Computed values

rev-vdW-DF2 run on Hf(NMe2)4 adsorbed on Mo(110), with half a layer of O in threefold hollows (2×1), coverage 0.89 × 10¹⁴ cm⁻², molecular state (remark: partly dissociated, with a bond stretched by over 18%; at best metastable, as a reacted form is lower in r2SCAN+rVV10) finished: shortest bond from adsorbate Hf to surface O = 2.20 Å
r²SCAN+rVV10 run on Hf(OMe)4 adsorbed on α-cristobalite SiO2(101) with 4.9 single silanols per nm², coverage 0.61 × 10¹⁴ cm⁻², molecular state finished: shortest bond from adsorbate Hf to surface O = 2.38 Å, shortest hydrogen bond (O-H···O, from the surface's H to the acceptor) = 1.51 Å, largest change in Hf-O bond length on adsorption = 0.145 Å, largest change in C-O bond length on adsorption = 0.031 Å
r²SCAN+rVV10 run on Hf(OiPr)4 adsorbed on TiN(111), with a full layer of O in the places of the next N, and H on one O in three, coverage 0.62 × 10¹⁴ cm⁻², molecular state (remark: an idealized termination) finished: shortest bond from adsorbate Hf to surface O = 2.20 Å, shortest hydrogen bond (O-H···O, from the surface's H to the acceptor) = 1.39 Å, largest change in Hf-O bond length on adsorption = 0.110 Å, largest change in C-O bond length on adsorption = 0.035 Å
rev-vdW-DF2 run on Hf(NEt2)4 adsorbed on Ru(0001), with a quarter layer of O in hcp hollows (2×2), coverage 0.57 per nm², intact finished: shortest bond from adsorbate Hf to surface O = 2.31 Å
r²SCAN+rVV10 run on HfCl4 adsorbed on germanium (100)-(2×1) with one OH and one H on every dimer, the OH groups lined up on the same side of the row, coverage 0.78 × 10¹⁴ cm⁻², molecular state (remark: at best metastable, as a reacted form is lower in r2SCAN+rVV10) finished: shortest bond from adsorbate Hf to surface O = 2.26 Å, largest change in Hf-Cl bond length on adsorption = 0.129 Å
r²SCAN+rVV10 run on Hf(OiPr)4 adsorbed on amorphous HfO2 with 6.7 OH per nm², coverage 0.42 per nm², intact (remark: one small patch, and a learned potential made the glass) finished: shortest bond from adsorbate Hf to surface O = 2.15 Å, shortest bond from adsorbate O to surface Hf = 2.17 Å, shortest hydrogen bond (O-H···O, from the surface's H to the acceptor) = 1.59 Å, largest change in Hf-O bond length on adsorption = 0.236 Å, largest change in C-O bond length on adsorption = 0.033 Å
r²SCAN+rVV10 run on HfF4 adsorbed on bare RuO2(110), coverage 0.85 per nm², intact (remark: the slab's magnetism is unchecked; the slab's magnetism is probably much exaggerated) finished: shortest bond from adsorbate Hf to surface O = 2.23 Å, shortest bond from adsorbate F to surface Ru = 2.04 Å, largest change in Hf-F bond length on adsorption = 0.246 Å
r²SCAN+rVV10 run on Hf(OEt)4 adsorbed on Si(100)-(2×1), with one OH and one H on each dimer, and every OH on the same side of the row, coverage 0.42 × 10¹⁴ cm⁻², molecular state (remark: partly dissociated, with a bond stretched by over 18%; a bond of the surface opens) finished: shortest bond from adsorbate Hf to surface O = 2.07 Å, shortest bond from adsorbate O to surface Si = 1.72 Å, shortest hydrogen bond (O-H···O, from the surface's H to the acceptor) = 1.75 Å, largest change in Hf-O bond length on adsorption = 0.456 Å, largest change in C-O bond length on adsorption = 0.067 Å, largest change in C-C bond length on adsorption = -0.013 Å
rev-vdW-DF2 run on Hf(OEt)4 adsorbed on W(110), with half a layer of O in threefold hollows (2×1), coverage 0.59 × 10¹⁴ cm⁻², molecular state finished: shortest bond from adsorbate Hf to surface O = 2.17 Å
r²SCAN+rVV10 run on HfCl4 on AlN(0001), top Al atoms three-quarters OH-terminated and one-quarter H2O-terminated, coverage 1.00 × 10¹⁴ cm⁻², molecular state (remark: the slab has an unscreened polarization field; the surface is metastable, as it has a lower form; at best metastable, as a reacted form is lower in r2SCAN+rVV10; a bond of the surface opens) finished: shortest bond from adsorbate Hf to surface O = 2.17 Å, shortest hydrogen bond (O-H···Cl, from the surface's H to the acceptor) = 1.96 Å, largest change in Hf-Cl bond length on adsorption = 0.349 Å
r²SCAN+rVV10 run on Hf(NMe2)4 adsorbed on hydroxylated wurtzite ZnO(0001), with 5.6 bridging OH per nm², coverage 0.92 × 10¹⁴ cm⁻², molecular state (remark: the slab has an unscreened polarization field; a bond of the surface opens) finished: shortest bond from adsorbate Hf to surface O = 2.21 Å, shortest bond from adsorbate N to surface Zn = 2.07 Å, largest change in Hf-N bond length on adsorption = 0.213 Å, largest change in C-N bond length on adsorption = 0.025 Å, largest change in C-H bond length on adsorption = -0.012 Å
r²SCAN+rVV10 run on HfCl4/α-Al2O3(0001), hydroxylated (terminal OH: 5.1 nm⁻², bridging OH: 5.1 nm⁻²), coverage 0.73 × 10¹⁴ cm⁻², molecular state (remark: a bond of the surface opens) finished: shortest bond from adsorbate Hf to surface O = 2.29 Å, shortest hydrogen bond (O-H···Cl, from the surface's H to the acceptor) = 2.19 Å, largest change in Hf-Cl bond length on adsorption = 0.146 Å
r²SCAN+rVV10 run on HfCp(NMe2)3 adsorbed on bare monoclinic WO3(001), coverage 0.92 × 10¹⁴ cm⁻², molecular state (remark: the gap nearly closes, so it's sensitive to the cell and method) finished: shortest bond from adsorbate Hf to surface O = 2.16 Å, largest change in Hf-N bond length on adsorption = 0.115 Å, largest change in Hf-C bond length on adsorption = -0.054 Å, largest change in C-N bond length on adsorption = -0.011 Å
r²SCAN+rVV10 run on HfBr4 adsorbed on 4H-SiC(0001) with monolayer OH termination of the top Si atoms, coverage 1.02 × 10¹⁴ cm⁻², molecular state (remark: an idealized termination) finished: shortest bond from adsorbate Hf to surface O = 2.27 Å, shortest hydrogen bond (O-H···Br, from the surface's H to the acceptor) = 2.15 Å, largest change in Br-Hf bond length on adsorption = 0.213 Å
r²SCAN+rVV10 run on HfI4 adsorbed on bare α-MoO3(010), coverage 0.77 per nm², intact (remark: the gap nearly closes, so it's sensitive to the cell and method; at best metastable, as a reacted form is lower in r2SCAN+rVV10) finished: shortest bond from adsorbate Hf to surface O = 2.23 Å, largest change in Hf-I bond length on adsorption = 0.082 Å
r²SCAN+rVV10 run on HfCp(NMe2)3 adsorbed on bare Cu2O(111), coverage 0.81 × 10¹⁴ cm⁻², molecular state (remark: partly dissociated, with a bond stretched by over 18%; distant slab atoms move, so it may depend on the cell's size; the surface is metastable, as it has a lower form) finished: shortest bond from adsorbate Hf to surface O = 2.09 Å, shortest bond from adsorbate N to surface Cu = 1.94 Å, largest change in Hf-N bond length on adsorption = 0.415 Å, largest change in Hf-C bond length on adsorption = -0.052 Å, largest change in C-N bond length on adsorption = 0.040 Å